DFT results

At the r²SCAN+rVV10 level, Br8Ga2InK (#147) shows an energy above the convex hull of 38 meV/atom, a cohesive energy of 2.88 eV/atom and a ρ of 3.68 g/cm^3.
According to r2SCAN meta-GGA, YCo3Si2 (P6/mmm) has a width of the photon-energy range with hyperbolic dispersion of 0.00 eV and a mean imaginary part of the interband dielectric function from 800 to 2500 nm of 29.
At the r2SCAN meta-GGA level, Tl3Y(PO4)2 (P-3m1) shows a calculated Eg (direct) of 4.02 eV and a calculated band gap with SOC of 3.71 eV.
According to r2SCAN meta-GGA, Ag3MnSc3Se8 (#166) has a volume of 22.9 A^3/atom.
At the HSE06 hybrid DFT level, Na2Cr2O7 (P-1) shows a calculated Eg (direct) of 4.10 eV and a calculated band gap with SOC of 4.03 eV.
At the r2SCAN meta-GGA level, Cu2Mg4Zn (#166) shows a CIELAB lightness L* of 91, a CIELAB a* of -5, a b* coordinate in CIELAB colour space of -2 and a CIELAB chroma C* of 5.
According to r²SCAN+rVV10, C12H10ClF3O3 (#2) has a volume of 10.3 A^3/atom.
According to r2SCAN meta-GGA, La2Rh4ZnSb3 (P-4m2) has a La 5d projected DOS at the Fermi level (states/eV per La atom) of 0.60, a La 4f projected DOS at the Fermi level (states/eV per La atom) of 0.076, a Rh 4d projected DOS at the Fermi level (states/eV per Rh atom) of 0.53, a Zn 3d projected DOS at the Fermi level (states/eV per Zn atom) of 0.011, a Sb 5s projected DOS at the Fermi level (states/eV per Sb atom) of 0.019 and a Sb 5p projected DOS at the Fermi level (states/eV per Sb atom) of 0.31.